When ordered inverse spinel magnesium orthostannate (100) (P4₁22) (half a plane of O termination above half a plane of Mg, half a plane of O and MgSn, from the bulk band edges) is calculated with DFT (r2SCAN), the ionization potential is 6.80 eV.